First-principles data

formula; symmetry; theory; theoretical Eg [eV]
NaSrP; P-62m; HSE06; 2.04
rhombohedral RbCsBr2; R-3m; HSE06; 5.53
monoclinic Nb2CuAcO7; P2/m; HSE06; 2.45
orthorhombic CuK2Cl2F2; Cmce; r2SCAN+rVV10; 1.65
KBPO4F; Cc; HSE06; 8.14
cubic TiCsO2; Fd-3m; r2SCAN; 0.00
monoclinic Nb2MgN4; Pm; r2SCAN; 1.85
orthorhombic RhRb2H5; Cmcm; r2SCAN; 1.69
Al2SiCN2; Cmc21; HSE06; 4.46
monoclinic MgB2O4 (magnesium metaborate); C2/c; HSE06; 7.10
triclinic PtPb2I6; P-1; HSE06; 2.01
tetragonal Pb3SrF8; I4/mmm; PBE0; 6.71
tetragonal FeCu3Sr2Ba2O8; P-4m2; r2SCAN; 0.89
hexagonal TlRbS; P63/mmc; HSE06; 2.25
Ag3AuS2; R-3m; r2SCAN+rVV10; 1.27
rhombohedral NbLu2LiO6; R3; r2SCANh; 5.40